Formula & Space group & System & Functional & Computed VBM–CBM gap [eV] \\
\hline
orthorhombic Ru2WNbTa2 & Cmmm & external pressure of 15 GPa & PBEsol & 0.00 \\